DFT results

Task: estimate the rev-vdW-DF2 result for the reaction Cu(hfac)2(g) + 4 H2O(g) → Cu(s) + Hhfac(g) + 3 CO2(g) + C2H2(g) + 6 HF(g) (Hhfac: hexafluoroacetylacetone (enol), hfac: hexafluoroacetylacetonate) (remark: this method missed its lab check, putting depositions too far uphill).
Answer: electronic reaction energy -0.35 eV, reaction free energy with each gas at 1 bar (200 °C) -5.06 eV, reaction free energy with each gas at 1 bar (300 °C) -5.95 eV and reaction free energy with each gas at 1 bar (400 °C) -6.86 eV

Q: What does PBEsol + spin-orbit coupling + Landauer transport give for the (41-53) twin-plane boundary in WC-type WC (remark: the same calculation in r2SCAN missed its lab check on pure metals' clean boundaries)?
A: The specific resistance is 6.08 fΩ m², the mean electron reflection probability is 62.8 % and the Landauer conductance per area is 0.1034 ×10¹⁵ S/m².

Q: What does rev-vdW-DF2 give for a 6-atom manganese nucleus on the clean GaAs(110) surface (minimum-energy configuration found, non-reacted with the surface) (remark: the same calculation in r2SCAN+rVV10 missed its lab check; a larger cell may hold a lower, longer shape; rests on an intact structure that is metastable against reacting with the surface; its magnetic state differs between methods; the flat form isn't level)?
A: The binding energy per atom against isolated adatoms (positive if bound) is 0.37 eV, the energy to detach one atom as an isolated adatom is 0.75 eV, the binding energy per atom against free atoms (positive if bound) is 2.51 eV and the energy to split into adsorbed clusters of 3 and 3 atoms is 0.23 eV.

Task: estimate the r²SCAN-D4//ωB97X-D3(BJ) result for the gas-phase protolysis Cu(P(CH3)3)(acac) + CH3OH → Cu(P(CH3)3)(CH3O) + Hacac (Hacac: acetylacetone (enol), acac: acetylacetonate) (remark: the same calculation in ωB97M-V missed its lab check on transition metals' reaction enthalpies).
Answer: reaction enthalpy at 298 K 79.9 kJ/mol

Q: What does r²SCAN on r²SCAN+rVV10 geometries give for a surface Hf atom (bonded to 5 O, and to Cl of the adsorbate; 0.6 Å below the adsorbate-free surface's top heavy atom) beside intact adsorbed HfCl4 on bare monoclinic HfO2(001) (coverage 0.95 per nm²) (remark: the surface is metastable, as it has a lower form; partly dissociated, with a bond stretched by over 18%; a bond of the surface opens)?
A: The Bader charge of Hf (ground state) is 2.60 e and the Bader charge of Hf (with the core hole, counting its charge) is 2.73 e.

Q: What does r²SCAN molecular dynamics give for the O knock-on in indium gallium zinc oxide (layered, Ga/Zn-ordered structure, axes b < a < c, bonded to 3 In and 1 Zn, 182-atom cell at 0 K, kicked along [-0.74 1 -0.52], 51° from pointing at a bonded neighbour, on a line that passes 0.7 Å from the Ga atom 3.8 Å ahead) (remark: may be off, as a trajectory didn't conserve energy well)?
A: The greatest kinetic energy of any other atom (after a recoil of 17.2 eV) is 1.1 eV.

Q: What does r²SCAN ΔSCF give for O on N's site next to interstitial H in h-BN in P63/mmc (at the measured lattice, charge 0, atom: O with 3 B at 1.43 to 1.72 Å, part of the defect) (remark: such values missed their lab check)?
A: The core-level O 1s binding-energy shift (relative to O on N's site at charge +1) is -2.51 eV, the initial-state part of the O 1s shift (relative to O on N's site at charge +1) is -2.43 eV and the final-state (screening) part of the O 1s shift (relative to O on N's site at charge +1) is -0.08 eV.

Task: estimate the HSE06 ΔSCF on r²SCAN+rVV10 geometries result for a C atom (in C8H24N4Ta; bonded to 3 H and N; one of 8 alike) of the adsorbed product of the step O-H* + Ta(NMe2)5 → O-Ta(NMe2)4* + HNMe2 on (010)-oriented β-Ga2O3 with a hydroxylated surface (terminal OH: 5.8 × 10¹⁴ cm⁻², bridging OH: 5.8 × 10¹⁴ cm⁻²) (0.73 nm⁻² coverage) (remark: its lab check passed, but had no case like this; the product may have lower forms).
Answer: core-level C 1s binding energy (from the vacuum level of the adsorbate-free surface, calibrated to one measured line) 290.23 eV

Q: What does r²SCAN+rVV10 on rev-vdW-DF2 geometries give for an ordered monolayer of the thiol C6HF5S (R-SH → RS* + H*, R = pentafluorophenyl, H* on a surface anion) on bare (101)-oriented anatase TiO2 substrate (remark: this kind of calculation missed its lab check)?
A: The packing density with the lowest energy per molecule (out of 2.07, 2.58 and 3.45) is 2.58 molecules/nm².

Task: estimate the r²SCAN result for O on P's site next to O on P's site in zinc-blende GaP in F-43m (charge +2, C2v symmetry).
Answer: mean distance from O to 3 Ga neighbours (for the other of the defect's two O, 64-site cell, one k-point) 2.015 Å, mean distance from O to 3 Ga neighbours (for one of the defect's two O, 64-site cell, one k-point) 2.012 Å and net spin moment 0 μB

Q: What does PBEsol on HSE06 geometries give for Si on Hf's site next to Si on Hf's site in HfSiO4 in I41/amd (charge -1, spin 1/2, about C1 symmetry, nucleus: O with 2 Si at 1.60 to 1.63 Å, 2.75 Å from the atom with the most spin) (remark: this charge is never the stable one)?
A: The isotropic ¹⁷O hyperfine coupling a is -67.5 MHz, the axial ¹⁷O hyperfine coupling b (A∥ = a + 2b) is -6.68 MHz, the quadrupole coupling eQVzz/h of ¹⁷O is -5.09 MHz and the net spin on the atom (in its Voronoi cell) is 0.062 electrons.

Task: estimate the r²SCAN+rVV10 on rescaled r²SCAN geometries result for Br trapped at a vacancy of Au in AuAl2 in Fm-3m (Br next to 8 Al, including the vacancy's formation, Br taken from HBr with release of H2, removed Au referred to the pure element) (remark: not checked against measurements).
Answer: solution energy (without zero-point energy) 3.16 eV and solution energy (with zero-point energy from r2SCAN) 3.15 eV

Task: estimate the optB88-vdW//rev-vdW-DF2 result for the dissociation of adsorbed CH2C(C)CH2 into adsorbed CH2CC and CH2 on the Al-terminated NiAl(100) surface (remark: the same calculation in rev-vdW-DF2 missed its lab check).
Answer: activation barrier from the adsorbed reactant 1.80 eV

Task: estimate the r²SCAN+rVV10 result for a Hf atom (in a molecule with no bond to the surface; bonded to 3 N and 5 C) of intact adsorbed HfCp(NMe2)3 on bare MgO(100) (coverage 0.71 per nm²).
Answer: shortest bond length Hf-N 2.04 Å, longest bond length Hf-N 2.12 Å, shortest bond length Hf-C 2.53 Å, longest bond length Hf-C 2.54 Å and height above the adsorbate-free surface's top heavy atom 3.4 Å

Task: estimate the r²SCAN result for Cd migration by the interstitial mechanism in Mo3Si in Pm-3n.
Answer: Bader charge of Cd (at the transition state) -0.59 e, magnetic moment of Cd (at the transition state) 0 μB, relaxation volume (at the transition state) 28.9 Å³, shortest Cd-Si distance (at the transition state) 2.18 Å and shortest Cd-Mo distance (at the transition state) 2.42 Å

Task: estimate the HSE06 result for the complex formed by the sodium interstitial and a sulfur substitutional on oxygen in quartz (silicon dioxide) in P3221 (charge 0, spin 1/2, about C1 symmetry, nucleus: Si with 4 O at 1.59 to 1.62 Å, 3.14 Å from the atom with the most spin).
Answer: net spin on the atom (in its Voronoi cell) 0.012 electrons, net s spin on the atom (in its PAW sphere) 0.005 electrons, net p spin on the atom (in its PAW sphere) 0.006 electrons and net d spin on the atom (in its PAW sphere) 0.002 electrons

Q: What does r²SCAN with half a core hole give for an O atom (neighbours Zn at 1.95 Å (which has 4 O), In at 2.12 Å (4 O), In at 2.15 Å (4 O), Zn at 2.26 Å (4 O); 2.56 Å from the defect) at an O vacancy (charge 0; the missing O was bonded to 1 In, 1 Ga and 2 Zn; nearest metals Ga at 1.6 Å, Zn at 1.7 Å, In at 2.1 Å, Zn at 2.6 Å and Ga at 3.3 Å) in amorphous In-Ga-Zn oxide (In:Ga:Zn = 1:1:4) (1 eV broadening, energy scale calibrated to ZnO's measured peak) (remark: such values missed their lab check; a learned potential made the glass)?
A: The onset of the O K-edge absorption (where the cross-section reaches 0.25 Mb) is 531.04 eV, the centroid of the O K-edge absorption (over 528 to 548 eV) is 538.27 eV, the peak energy of the O K-edge absorption (1st of 3 peaks) is 532.9 eV, the peak energy of the O K-edge absorption (2nd of 3 peaks) is 535.6 eV and the peak energy of the O K-edge absorption (3rd of 3 peaks) is 545.6 eV.

Task: estimate the r²SCAN+rVV10 result for the reaction Hf* + 4 F* + 2 CH3OH(g) → Hf vacancy + HfF2(OCH3)2(g) + 2 HF(g) at a top Hf atom (originally bonded to 6 F) on HfF4(-111) slab (surface unit cell of 1.78 nm²) (remark: this method missed its lab check on which materials etch).
Answer: overall reaction energy per atom removed 3.77 eV

Q: What does HSE06 on r²SCAN geometries give for a Ga atom (bonded to 5 O; 3.46 Å from the defect) at interstitial H (charge -1; as H on metal; nearest metals Zn at 1.6 Å, Ga at 1.9 Å, Ga at 2.9 Å, Ga at 2.9 Å and Ga at 3.0 Å) in amorphous Ga-Zn oxide (Ga:Zn = 2:1) (remark: such values missed their lab check; a learned potential made the glass; usually not the lowest form at this charge; the sign means little, as η is near 1)?
A: The quadrupole coupling C_Q of ⁷¹Ga is -10.2 MHz.

Task: estimate the HSE06//r²SCAN+rVV10 result for Si(111)(2×2) + 3.9 Br/nm², adsorbed on the bare adatom–rest-atom surface (surface unit cell of 1.53 nm²) (remark: r2SCAN+rVV10 missed its lab check on level shifts).
Answer: highest occupied level of the slab's upper half (relative to vacuum) -5.85 eV and lowest unoccupied level of the slab's upper half (relative to vacuum) -4.51 eV

Q: What does r²SCAN give for an In atom (bonded to 5 O; 3.16 Å from the defect) at interstitial H (charge -1; as H on metal; nearest metals In at 1.8 Å, In at 2.1 Å, In at 2.8 Å, In at 3.1 Å and In at 3.2 Å) in amorphous In-Zn oxide (In:Zn = 5:1) (remark: not checked against measurements; a learned potential made the glass; usually not the lowest form at this charge; without the cell's charged background, about 0.2 eV higher per unit of positive charge; with the core hole its sign may differ)?
A: The initial-state In 1s binding-energy shift (relative to its element's mean in the defect-free film) is 0.25 eV and the initial-state In 1s binding-energy shift (relative to the same atom without the defect) is -0.02 eV.

Task: estimate the r²SCAN+rVV10 result for a shorted capacitor of polar (Pca21) Hf0.5Zr0.5O2 (111) between Pt(111) electrodes (6 cation planes thick, ordered alloy, fcc Pt strained to fit the film, abrupt single-domain model, polarization counted from cubic fluorite, with Y in place of all the outermost cations and 1/2 O removed for each outermost cation at its top interface, polarized away from the top interface, at the interface that the polarization points toward) (remark: not checked against measurements).
Answer: areal density of contacts from the film's O to the electrode's Pt 6.6 per nm², shortest length of contacts from the film's O to the electrode's Pt 2.06 Å, mean length of contacts from the film's O to the electrode's Pt 2.12 Å, areal density of contacts from the film's Hf to the electrode's Pt 13.3 per nm², shortest length of contacts from the film's Hf to the electrode's Pt 2.85 Å and mean length of contacts from the film's Hf to the electrode's Pt 3.28 Å

Task: estimate the harmonic transition-state theory on RPBE//rev-vdW-DF2 result for the reaction MoO2(acac)2* → MoO2(acac)* + acac* on Mo(321) precovered with 9.0 NH per nm² (1.67 nm² cell, acac: acetylacetonate) (remark: the barrier may be far too high, as the path may not begin at the reactant's lowest pose; the surface itself rearranges; the layer rearranges into a higher form than its reference, and a lower one may exist; the search may have missed a lower arrangement of the layer; any barrier to entering the layer is left out; only an estimate, as no saddle converged; may be too fast, as any rise to the separated fragments isn't counted).
Answer: log10 of the reaction probability per collision from the gas (300 °C, if the layer doesn't block it) -15.6

Task: estimate the r²SCAN ΔSCF on r²SCAN+rVV10 geometries result for a B atom (in B2H5; bonded to 3 H and B, and to 2 Pd of the surface; one of 2 alike) of reacted B2H6 (split into B2H5 (on Pd) and H (on Pd)) on pristine Pd(111) (0.95 nm⁻² coverage) (remark: not checked against measurements; other products may be lower).
Answer: core-level B 1s binding-energy shift (relative to B bonded to 4 H and B in gaseous B2H6, after adding the adsorbate-free surface's work function) -2.82 eV, initial-state part of the B 1s shift (relative to B bonded to 4 H and B in gaseous B2H6, after adding the adsorbate-free surface's work function) 1.04 eV and final-state (screening) part of the B 1s shift (relative to B bonded to 4 H and B in gaseous B2H6, after adding the adsorbate-free surface's work function) -3.86 eV

Q: What does LAK on r²SCAN geometries give for an O atom (bonded to 3 In and 1 Ga; 3.72 Å from the defect) at interstitial H (charge +1; as a hydroxyl; nearest metals In at 2.3 Å, In at 2.6 Å, In at 2.7 Å, In at 2.7 Å and Ga at 3.0 Å) in amorphous indium gallium oxide with an atomic In:Ga ratio of 2:1 (remark: such values missed their lab check; a learned potential made the glass; the sign means little, as η is near 1)?
A: The quadrupole coupling C_Q of ¹⁷O is 2.88 MHz.

Task: estimate the r²SCAN result for a Zn atom (bonded to 5 O; 2.69 Å from the defect) at an O vacancy (charge 0; the missing O was bonded to 2 Ga and 1 Zn; nearest metals Ga at 1.2 Å, Ga at 1.7 Å, Zn at 2.7 Å, Ga at 3.1 Å and Zn at 3.3 Å) in amorphous gallium zinc oxide with an atomic Ga:Zn ratio of 1:1 (remark: not checked against measurements; a learned potential made the glass; with the core hole its sign may differ).
Answer: initial-state Zn 1s binding-energy shift (relative to its element's mean in the defect-free film) 0.67 eV and initial-state Zn 1s binding-energy shift (relative to the same atom without the defect) 0.51 eV

Q: What does rev-vdW-DF2 give for CH2C on Al-terminated ZrAl3(110) with the ZrAl₃-type (D0₂₃) structure (remark: this method missed its lab check)?
A: The formation energy (against CH4(g) and H2(g)) is 2.23 eV.

Q: What does r²SCAN+rVV10 give for PtSSe (S-Pt-Se from the top) on ZrS2 in the AbC AbC stacking (stacking sequence read from the bottom up, capital letters denote anions, lattice-matched by strain) (remark: not checked against measurements)?
A: The interlayer spacing between the facing atomic planes is 3.012 Å, the electrostatic potential step (vacuum above minus below) is -683.6 mV, the interlayer shear mode of rigid layers is 19.5 cm-1, the interlayer breathing mode of rigid layers is 32.9 cm-1 and the electron transfer from the lower layer to the upper is -1.28 ×10¹² cm⁻².

Q: What does HSE06 on r²SCAN geometries give for a Ga atom (bonded to 4 O at 1.83 to 1.89 Å) in amorphous indium gallium oxide with an atomic In:Ga ratio of 1:1 (sample 7, generated by quenching, no defect introduced) (remark: such values missed their lab check; a learned potential made the glass)?
A: The quadrupole coupling C_Q of ⁷¹Ga is 14.7 MHz.

Q: What does r²SCAN+rVV10//rev-vdW-DF2 give for Ti(CH3)Cl3* → TiCl3* + CH3* on C54-TiSi2(111) (Si-terminated) with 10.3 Cl/nm² preadsorbed (1.36 nm² surface supercell) (remark: the same calculation in rev-vdW-DF2 missed its lab check on clean surfaces' barriers; the layer has a lower arrangement that the search missed; the surface itself rearranges; counts from the reactant's rearranged layer; may include a further rebuilding of the surface; it binds differently on the clean surface)?
A: The energy of the transition state less that on the clean surface, both relative to the gas is 1.66 eV.

Task: estimate the RPBE//rev-vdW-DF2 result for the reaction RuH2(PF3)4(g) + 4 O3(g) → Ru(s) + 4 POF3(g) + H2(g) + 4 O2(g) (remark: this method missed its lab check, putting depositions too far uphill).
Answer: reaction free energy with each gas at 1 bar (200 °C) -17.09 eV, reaction free energy with each gas at 1 bar (300 °C) -17.62 eV and reaction free energy with each gas at 1 bar (400 °C) -18.12 eV

Task: estimate the HSE06 on r²SCAN+rVV10 geometries result for Hf0.5Zr0.5O2:Ba (6.25 cat%) in the monoclinic P21/c phase with compensating V_O on 3.12% of sites (epitaxially strained to the (111) plane of the polar phase at +2% biaxial strain, in its own lowest-energy orientation, single Hf15Zr15Ba2O62 SQS) (remark: not checked against measurements; the polar phase is strongly distorted).
Answer: highest filled level relative to the polar Pca21 film's (aligned at the anions) -0.21 eV and lowest empty level relative to the polar Pca21 film's (aligned at the anions) -0.05 eV